Computed values

1. Ho2ScNi2 in C2/m: r2SCAN (remark: 4f levels left out) calculated energy band gap 0.00 eV
2. Si: the Si(001) surface with 2 O and 4 H added, and 2 Si removed, structure 1caa3c: PBEsol E_rel (start = 0) -5.47 eV